DFT results

MgMnSb2 [P4/nmm]
functional: PET-OMat-S (machine-learned potential)
volume: 22.1 Å³/atom

PtNiGeSi [No. 26], under biaxial strain of +1% in the (001) plane, other dimensions fixed
functional: GGA-PBEsol
density of states within about 0.2 eV of the Fermi level: 0.269 states/eV per atom
energy relative to the unstrained cell: 3.117 meV/atom
mean in-plane stress, positive in tension: 3.510 GPa